First-principles data

With r2SCAN meta-GGA, we obtain for the point defect Sn_Sb in LaAuSb (P63/mmc) (1 out of 12) (remark: doubtful) a substitutional energy of 0.6 eV.

With r2SCAN+rVV10, we obtain for Li substituting for Ni in RhNi2Al3 (P4/mmm) (1 in 8) a substitutional energy of 1.0 eV.

Calculations on Ag substituting for Mg in MgO2 (Pa-3) (1 in 16) with SevenNet-l3i5 (machine-learned potential) yield a substitutional energy of 5.8 eV.

Calculations on the point defect Ni_Pd (13-fold site) in Pd6CuSn2 (P42/mnm) (1 out of 24) with MACE-MPA-0 (machine-learned potential) yield a substitutional energy of 0.7 eV.

Calculations on the point defect H_O (site 4 of 6) in P2WO8 (P-1) (1 out of 32) with r2SCAN+rVV10 yield a substitutional energy of 5.4 eV.

With BEEF-vdW, we obtain for the point defect Ir_Fe in tetrataenite (NiFe) (1 out of 16) (remark: doubtful: it includes the strain energy of another functional's geometry) a substitutional energy of 0.1 eV.

Calculations on the point defect Cu_Sn in Ti2Sn (P63/mmc) (1 out of 12) with DFT (PBEsol) (remark: doubtful) yield a substitutional energy of 1.3 eV.

With r2SCAN meta-GGA, we obtain for the point defect Al_In (next to 4 Ag and 8 Ti) in Ti4AgIn3 (Fmmm) (1 out of 12) a substitutional energy of -0.2 eV.